According to HSE06, InGaN2 [I-42d] has a minimum direct CB1–CB2 splitting near the CBM (HSE06, up to 5 eV) of 2.43 eV.
At the r2SCAN+D4 level, Zr5As2Te4 [C2/m] shows an enthalpy of formation of -1.18 eV atom⁻¹.
At the r2SCAN level, Ba3ZnO4 [Pnma] shows an enthalpy of formation of -2.45 eV atom⁻¹.
According to r2SCAN, the (131) face of Hf3SiN [Cmcm] has a surface formation energy of 2.13 J m-2.
At the r2SCAN level, YPd2Cu2Ag [Imm2] shows an enthalpy of formation of -0.49 eV atom⁻¹.
At the r2SCAN level, a neutral Hf vacancy in Hf7TiO16 [P1] shows a M_tot(with vacancy) − M_tot(pristine) of 0.00 μ_B.
At the r2SCANh level, Be16SnGe15As32 [P-4] shows a V/N of 19.8 Å³ per atom.
At the HSE06 level, Mg2VN3 [Cmc2_1] shows a calculated energy band gap of 3.04 eV.
At the r2SCAN level, NiRhP [P4/nmm] shows a net magnetic moment μ of 0.00 μB/atom.
At the r2SCAN+U level, the (111) face of double perovskite barium nickel tungstate (remark: with the H2O split) shows a H2O adsorption energy (ΔE_ads) at a cationic metal or metalloid center of -1.62 eV.
At the r2SCAN+rVV10 level, Eu7Er8VTe16 [R-3m] (remark: 4f moments left out; the magnetic order is undecided) shows a net magnetic moment μ of 0.31 μB/atom.
At the r2SCAN level, In3AsS2 [Pmma] shows a V/N of 29.0 Å³ per atom.
According to r2SCAN+rVV10, MgZnSn2As4 [I-4] has an enthalpy of formation of -0.32 eV atom⁻¹.
At the G₀W₀@r2SCAN (with r2SCAN's spin-orbit coupling added) level, niobium trisulphide-I [P-1] shows a calculated E_g^dir (G0W0+SOC) of 1.37 eV and a calculated G0W0+SOC direct–fundamental gap difference of 0.26 eV.
At the r2SCAN level, Ti2MoZn [P4/mmm] shows a V/N of 15.7 Å³ per atom.
At the r2SCAN+U level, Li5Ni2Fe5O12 [C2] shows a calculated E_g (direct) of 2.00 eV.